Simulation summary

Q: What does r2SCAN give for Fr2NaSbCl6 in Fm-3m?
A: The r2SCAN band gap without spin-orbit coupling is 3.38 eV.

Task: estimate the r2SCAN result for Ba2RuO5 in I4mm.
Answer: r2SCAN band gap without spin-orbit coupling 0.61 eV

Task: estimate the r2SCAN result for LiBa4Bi3O12 in Im-3m.
Answer: r2SCAN band gap without spin-orbit coupling 0.98 eV

Task: estimate the r2SCAN result for LaSbS3 in Pnma.
Answer: r2SCAN band gap without spin-orbit coupling 1.24 eV

Task: estimate the r2SCAN result for ZnAs2O4 in P4_2/mbc.
Answer: r2SCAN band gap without spin-orbit coupling 3.37 eV

Q: What does r2SCAN give for UH4C8O6 in P-1?
A: The r2SCAN band gap without spin-orbit coupling is 2.10 eV.

Task: estimate the r2SCAN result for Ag2O in Ibam.
Answer: r2SCAN band gap without spin-orbit coupling 0.30 eV
In experiments on Ag2O (Pn-3m), the band gap is 1.35 eV (approximate).

Q: What does r2SCAN give for fergusonite LuTaO4 in C2/c?
A: The r2SCAN band gap without spin-orbit coupling is 4.62 eV.

Q: What does r2SCAN give for RbKGeSeS2 in C2/m?
A: The r2SCAN band gap without spin-orbit coupling is 2.29 eV.

Q: What does r2SCAN give for 6-MnP4 in P-1?
A: The r2SCAN band gap without spin-orbit coupling is 0.68 eV.
Measurements on it find a band gap of 0.54 eV (triclinic 6-layer (6L), single crystal, 300 to 420 K, thermal gap, twice the resistivity activation energy, resistivity vs temperature).

Task: estimate the r2SCAN result for C9H16O5 in P2_1.
Answer: r2SCAN band gap without spin-orbit coupling 6.08 eV

Task: estimate the r2SCAN result for K4NaCuO2S in P4/mmm.
Answer: r2SCAN band gap without spin-orbit coupling 1.55 eV

Task: estimate the r2SCAN result for K2Ag2ZrS4 in C222.
Answer: r2SCAN band gap without spin-orbit coupling 2.32 eV

Task: estimate the r2SCAN result for CaAl2Si3O10 in Cc.
Answer: r2SCAN band gap without spin-orbit coupling 5.38 eV

Task: estimate the r2SCAN result for Hf(Se2O5)(SeO4) in Cc.
Answer: r2SCAN band gap without spin-orbit coupling 4.31 eV

Task: estimate the r2SCAN result for Sr2CeSnO6 in P21/c.
Answer: r2SCAN band gap without spin-orbit coupling 2.61 eV